First-principles data

Q: What does DFT-r2SCAN give for tetragonal CaIrPdGe2 (space group I-4m2, No. 119)?
A: The worst-axis ρ0λ is 18.5 ×10⁻¹⁶ Ω m².

Task: estimate the DFT-r2SCAN result for tetragonal BaNi2Sn2 (space group P4/nmm, No. 129).
Answer: mean Bader basin volume V_Bader of Ba 25.2 Å^3, mean Bader basin volume V_Bader of Ni 17.9 Å^3 and mean Bader basin volume V_Bader of Sn 25.0 Å^3

Q: What does r2SCAN+rVV10 give for rhombohedral La6SeCl8 (space group R-3, No. 148)?
A: The spectral reflectance R(λ) at 450 nm is 36 %, the spectral reflectance R(λ) at 550 nm is 43 %, the spectral reflectance R(λ) at 633 nm is 37 % and the spectral reflectance R(λ) at 650 nm is 39 %.

Task: estimate the DFT-r2SCAN result for orthorhombic Sc2Rh3Pt3 (space group Pmmm, No. 47).
Answer: abs. cross section per particle volume (small sphere in water, 400–700 nm) 11 μm²/μm³ and abs. cross section per particle volume (small sphere in water, 700–1350 nm) 3.7 μm²/μm³

Task: estimate the r2SCAN+U result for monoclinic Ba4ScU3O12 (space group C2/m, No. 12).
Answer: electron effective mass along [010] 2.2 mₑ and conduction-band effective mass along a 2.2 mₑ

Task: estimate the DFT-r2SCAN result for Sr2RhHfO6 (space group C2/m).
Answer: D_calc 7.16 g cm⁻³

Q: What does DFT-r2SCAN give for monoclinic Cu2ZnIn2S5 (space group Cm, No. 8)?
A: The In 5p PDOS per atom integrated over occupied states is 1.5, the S 3p PDOS per atom integrated over occupied states is 4.9 and the occupied S 3p band center relative to the valence band maximum is -4.21 eV.

Task: estimate the r2SCAN+rVV10 result for TbYNBr3 (space group C2/m).
Answer: cell volume per atom 25.5 A^3/atom